First-principles data

crystal, space group, case, lab value, functional, result
SrBeSi2As4, I-4, -, -, hybrid DFT (HSE06), theoretical Eg (direct) 0.608 eV
Si2C3, I-4m2, -, -, DFT (r2SCAN), unit-cell edge length a 2.973 angstrom; length of lattice vector c 21.32 angstrom; calculated density 3.251 g/cm3; average nearest-neighbour interatomic distance 1.817 angstrom
Ba4Zr3PbO12, Im-3m, uniaxial [111] strain of +0.8%, -, r2SCANh, average volume per atom 15.0 Å3/atom
WTi4C5, I4/m, -, -, DFT (r2SCAN), E_form -0.90 eV/atom
LiH3O2, C2/m, -, "formation enthalpy = -188.77 kcal/mol, or -1.3643 eV/atom (single crystal, 298 K)", r2SCAN+D3(BJ), E_form -1.39 eV/atom
V2CGe, R-3m, -, -, SevenNet-0 (machine-learned potential), average volume per atom 12.0 Å3/atom
KICl2, C2/c, -, -, DFT (r2SCAN), average distance d_avg from K to the 6 nearest atoms 3.183 angstrom
Ti2NbAl5, Pmmm, -, -, HSE12s, density of states within about 0.2 eV of the Fermi energy 0.281 states/eV per atom